C2SiZr [R3m, no. 160], at 20 GPa / GGA-PBEsol / atomic volume: 11.9 Å3/atom
Zr3NbN4 [Pm-3m] / GGA-PBE / heat of formation: -1.56 eV per atom